First-principles data

Compound & Symmetry & Case & Method & Remark & Result \\
\hline
MgTi$_2$C & R3m, #160 & (11$\bar{2}$0) face, slab thickness = 7.7 Å & PBEsol & - & average DOS within approximately ±0.2 eV of the Fermi level 0.914 states/eV per atom \\
Sr$_4$PbSe$_5$ & I4/m, #87 & - & r²SCAN0 & - & computed largest E$_g$ near the Fermi energy 3.948 eV; computed HOMO-LUMO gap 3.948 eV \\
CaLaSe$_2$ & I4$_1$/amd, #141 & neutral point defect La$_{\mathrm{Ca}}$, supercell of 32 atoms & SG4 & - & average DOS within approximately ±0.4 eV of the Fermi level 0.418 states/eV per atom \\
Na5CuO2Te & P4/mmm & As substituting for Te, 1 in 4 & PBEsol & doubtful: two programs disagree under PBEsol & net μ$_{spin}$ per cell 0.334 Bohr magnetons \\
HfGe$_2$ (hafnium digermanide) & P3$_2$12, #153 & point defect Ta$_{\mathrm{Hf}}$, sublattice concentration 1/9 & HSE12 & - & average DOS within approximately ±0.4 eV of the Fermi level 0.258 states/eV per atom \\
NaAg$_2$Cl$_3$ & I4/mmm, #139 & (1 0 0) face, slab thickness = 9.7 Å & r2SCAN & - & γ$_{surf}$ 0.39 J/m² \\
Nb$_4$V$_2$C$_3$ & - & (10$\bar{1}$0) slab, ~9 Å thick ({11-20} of the parent hexagonal lattice), outermost Nb replaced by W & r2SCAN & - & average DOS within approximately ±0.2 eV of the Fermi level 0.519 states/eV per atom; spin polarization near the Fermi level 16.22 %; highest spin moment of any atom 1.206 Bohr magnetons \\
monoclinic Ba8AuN2 & C2/m, monoclinic & - & PBEsol & - & enthalpy of formation -0.39 eV per atom \\